PBE predicts that Ti3Mo3Al2C4 (P3m1) (remark: doubtful: it includes the strain energy of another functional's geometry) has a formation energy of -0.51 eV atom⁻¹.
PBE predicts that Sb2RuFeO6 (C2/m) (at a pressure of 20 GPa) has a N(E) within ~0.2 eV of EF of 0.661 states/eV per atom and a spin polarization near the Fermi level of -44.02 %.